{"formula": "C20H40CoN4O12", "sg": "P-1, #2", "xc": "r²SCAN+rVV10", "C 2p electron count per atom (filled states)": 2.7, "occupied C 2p band center relative to the valence band maximum [eV]": -6.58, "O 2p electron count per atom (filled states)": 4.8, "occupied O 2p band center relative to the valence band maximum [eV]": -4.95}